With PBEsol, we obtain for AuIn (Cm) a formation energy of -0.08 eV per atom. In experiments on AuIn (phase not stated), the formation enthalpy is -10.8 kcal/mol (298.15 K).

With PET-MAD-S 1.6 (machine-learned potential), we obtain for InBSBr4 (F-43m, cubic) a formation energy of -0.07 eV per atom.